Within vdW-DF-cx, orthorhombic tantalum platinum silicide (TaPtSi) (Pnma) is found to have a density of states within about 0.4 eV of the Fermi level of 0.529 states/eV per atom.